| Crystal | Symmetry | System | Method | Result |
|---|---|---|---|---|
| monoclinic Al5N4As | Cm | - | BLYP | average DOS within approximately ±0.4 eV of the Fermi level 0.094 states/eV per atom |
| monoclinic ordered Mg0.5Zn0.5O | P2/m | Se_{O} (next to 4 Mg and 2 Zn), 1 in 16 | HSE06 | substitutional energy 6.05 eV |